At the r2SCAN level, W3Al2GeSi3 (C2) shows a mean Bader charge on tungsten atoms of -0.57 e, a mean Bader charge on aluminum atoms of 1.92 e, a mean Bader charge on germanium atoms of -0.27 e and a mean Bader charge on silicon atoms of -0.62 e.

According to r2SCAN, ErMn$_6$Ge$_6$ (P6/mmm) has a mean Bader charge on erbium atoms of 1.54 e, a mean Bader charge on manganese atoms of 0.26 e and a mean Bader charge on germanium atoms of -0.52 e.